DFT results

Rb2Nb3O5Cl7 [C2/c, #15] by HSE06 -> computed band-gap energy 3.7 eV
La6As2TeS3 [C2/m, #12] by HSE06 -> computed band-gap energy 0.0 eV
C11H11NO4 [P21, #4] by HSE06 -> computed band-gap energy 5.3 eV
Ca2PbUS6 [R3, #146] by HSE06 -> computed band-gap energy 1.6 eV
C12H12CoN8 [P21/c, #14] by HSE06 -> computed band-gap energy 3.5 eV
RbNaPtS2 [Cmc21, #36] by HSE06 -> computed band-gap energy 2.3 eV
scandium monoselenide [P-6m2, #187] by HSE06 -> computed band-gap energy 0.0 eV
Li3PuTi2Se6 [C2/m] by HSE06 -> computed band-gap energy 0.8 eV
HgSnSe [R3m, #160] by HSE06 -> computed band-gap energy 1.6 eV
K3Ag2NiBr9 [P21/m, #11] by r2SCAN+U+rVV10 -> computed band-gap energy 0.0 eV
CaLaPH2 [Cmcm, #63] by HSE06 -> computed band-gap energy 1.1 eV
La2AgScTe5 [Cmc21] by r2SCAN+rVV10 -> computed band-gap energy 0.3 eV
NpN2 [Fm-3m] by HSE06 -> computed band-gap energy 0.0 eV
Ag3In [Pmm2, #25] by r2SCAN -> computed band-gap energy 0.0 eV
dithorium oxide phosphate [Cmce, #64] by HSE06 -> computed band-gap energy 7.0 eV
MoOF4 [P21/c] by HSE06 -> computed band-gap energy 5.6 eV
Na3LiCe3S8 [R-3m] by HSE06 -> computed band-gap energy 1.8 eV
Ca6Al7O16F [I-42d, #122] by HSE06 -> computed band-gap energy 5.5 eV
Ca4Th3PuN8 [R-3m, #166] by HSE06 -> computed band-gap energy 1.7 eV
RbNa2SbS4 [I-42m, #121] by HSE06 -> computed band-gap energy 3.5 eV
RaFeF6 [C2/m, #12] by HSE06 -> computed band-gap energy 1.9 eV
In6Ga [C2/m, #12] by r2SCAN -> computed band-gap energy 0.0 eV
NaAc(CO3)2 [Pmc21, #26] by HSE06 -> computed band-gap energy 6.7 eV
InUBr5 [C2/c, #15] by HSE06 -> computed band-gap energy 2.6 eV